DFT results

At the PBEsol level, Mg₄CdBeS₃Te₃ (#8) shows a photon energy at which the absorption coefficient reaches 10 μm⁻¹ of 3.269 eV, a reflectance R at λ = 589 nm of 22.38 %, a real part of the complex refractive index at 589 nm of 2.795, an extinction coefficient at 589 nm of 0.043, a real part of the complex refractive index at 193 nm of 1.845 and an extinction coefficient at 193 nm of 2.151. According to MACE-MPA-0 (machine-learned potential), a sheet of In4S5Br (middle pair) has a pairwise interaction energy ΔE_int (positive = repulsive) of 0.389 eV. At the r2SCAN level, a (110) thin film of Sr₂Sn₂Bi (about 9 Å thick (on the ordered crystal's own axes)) shows a workfunction of 3.14 eV. According to r2SCAN+SOC, the (001) surface of RhPtPd4 (C2/m) (4.2 Å film) (remark: doubtful: it includes the strain energy of another functional's geometry) has a surface energy γ of 1.77 J/m^2. At the MACE-MPA-0 (machine-learned potential) level, the neutral gallium vacancy in Sc₂CoGa (#123) (32-atom cell, from the pure elements) shows a ΔE_f of 1.67 eV. According to LDA, lacunar spinel Nb₄GaS₈ has a DOS within ~0.4 eV of E_F of 0.496 states/eV per atom. At the PBEsol level, Ir substituting for Pd in TiPd2 (I4/mmm) (1 in 18) shows a DOS within ~0.4 eV of E_F of 0.676 states/eV per atom. At the PBEsol level, the (112̄0) facet of SrAu₂Ga₂Sn (#164) (6.8 Å film) shows a surface energy γ of 0.73 J/m^2. At the r2SCAN level, molybdenum substituting for hafnium (site 3 of 5) in Hf₅ZrC₃N₃ (#156) (1 in 15) shows an a-axis length of 3.244 Å, a unit-cell parameter c of 15.86 Å, a mean dopant–neighbour distance over the 6 closest atoms of 2.311 Å and a per-atom volume change ΔV/V_0 of -0.948 %. According to PBEsol, SrMgAg₅ (#119) has a C33 of 128.9 GPa, a C44 of 21.93 GPa, an isotropic Poisson ratio (VRH) of 0.340, an aggregate compressional wave velocity V_P of 3.698 km/s, a S-wave velocity of the polycrystalline material of 1.820 km/s and a Debye temperature from elastic wave velocities of 224.2 K. According to HSE06, a (010) thin film of Nb₃Ru (about 9 Å thick ({110} on the underlying cubic axes), with Mo for the outermost Nb) has a calculated E_g of 0.00 eV. At the WC level, the (0 1 0) facet of FePdSb₄ (#14) (6.4 Å film) (remark: doubtful: the cells may differ in a second way, such as a distortion that only some of them made, so their differences needn't come from the stated change) shows a workfunction of 4.44 eV. According to HSE12, the (1 0 0) facet of SrIn₂I₄ (#12) (12.2 Å film) has a conduction band minimum below the vacuum level of 2.90 eV. At the r2SCAN level, the (1 0 1) facet of Co₃PdNi₂ (#123) (9.8 Å film) (remark: doubtful: it includes the strain energy of another functional's geometry) shows a surface energy γ of 2.19 J/m^2. At the r2SCAN level, selenium substituting for bismuth in a sheet of CuZnBi (1 in 8) shows an energy of substitution of -0.68 eV. At the MS1 level, scandium substituting for yttrium in Y₂NiAs₂ (#194) (1 in 12) (remark: doubtful: it includes the strain energy of another functional's geometry) shows an energy of substitution of 0.45 eV. According to HISS, a neutral Si vacancy (next to 2 Co, 4 Ni and 3 Pt) in CoPt4Ni3Si4 (Pm) (24-atom cell) has a DOS within ~0.4 eV of E_F of 0.290 states/eV per atom. At the r2SCAN level, In substituting for Si in Y4SiPTe2 (P2/m) (1 in 4) shows a DOS within ~0.4 eV of E_F of 0.284 states/eV per atom. At the vdW-DF3-opt1 level, the (10-10) surface of Sc2SiTe (R-3m) (6.8 Å film) shows a calculated E_g of 0.00 eV. According to r2SCAN, YZr₄O₉ (#1) has an a-axis length of 5.196 Å, a unit cell dimension b of 6.051 Å and a unit-cell parameter c of 6.310 Å. According to r2SCAN+SOC, yttrium substituting for strontium in SrAg₄Zn (#156) (1 in 9) has a DOS within ~0.4 eV of E_F of 0.386 states/eV per atom. According to HSEsol, LiAuS2 (C2/m) has a calculated E_g of 0.61 eV. At the PBEsol level, yttrium substituting for calcium in cubic calcium metasilicate perovskite (25% Y) (remark: doubtful) shows a total spin moment m_s of the cell of 0.219 Bohr magnetons and a maximum local spin moment of 0.061 Bohr magnetons. At the HSE06 level, the (0 1 0) facet of Co₄Ni (#71) (5.2 Å film) (remark: doubtful: the cells may be in different spin or electronic states, so their differences needn't come from the stated change) shows a net spin moment of 1.73 μ_B/atom. According to PBEsol, the (11-20) surface of SrGeTeO6 (P312) (10.2 Å film) has a conduction band minimum below the vacuum level of 5.18 eV. According to PBEsol, FeIr4 (C2/m) has a DOS within ~0.4 eV of E_F of 0.969 states/eV per atom and a maximum local spin moment of 2.379 Bohr magnetons. At the HSE06 level, a neutral tantalum antisite on the tellurium site (site 2 of 3) in TaW₃S₅Te₃ (#6) (24-atom cell) shows a DOS within ~0.4 eV of E_F of 0.122 states/eV per atom. According to PBEsol, TiV₅Co₅Ir (#8) has a mass per unit volume of 8.941 g cm⁻³, a mean NN distance of 2.471 Å, an a-axis length of 13.60 Å, a unit cell dimension b of 4.103 Å, a unit-cell parameter c of 5.805 Å and a conventional unit cell angle β of 115.1 °. According to HSE06, gold substituting for platinum in Mg₂PtPd (#65) (1 in 8) has an energy of substitution of 1.00 eV. According to HSE06, the (101̄1) facet of ilmenite-type zinc metatitanate (#148) (12.5 Å film) has a mean NN distance of 1.865 Å, a separation of the film's two opposite outermost atomic planes of 11.95 Å and a shortest interatomic contact of 1.727 Å. At the r2SCAN+rVV10 level, a neutral O interstitial in YAgPd6O8 (Pm-3) (32-atom cell) shows a calculated HOMO-LUMO gap of 0.000 eV. At the LDA level, Ni15SiAl16 (Fm-3m) shows a DOS within ~0.4 eV of E_F of 0.363 states/eV per atom.